Calculated properties

Compound & Space group & Functional & Volume [Å³ per atom] \\
\hline
SrPdAs & P63/mmc & DFT-PBEsol & 23.1 \\